Q: What does ωB97X-D3(BJ) give for gaseous SiCl(OMe)3⁻ (doublet, anion of: chlorotrimethoxysilane) (remark: the ion is at best metastable)?
A: The ∠(O–Si–O)_max is 103 deg.

Task: estimate the ωB97X-D3(BJ) result for gaseous SiMe(OMe)3 (name: trimethoxy(methyl)silane).
Answer: ∠(O–Si–O)_max 111 deg

Q: What does ωB97X-D3(BJ) give for gaseous Si(CH2tBu)(OMe)3 (name: trimethoxy(neopentyl)silane)?
A: The ∠(O–Si–O)_max is 111 deg.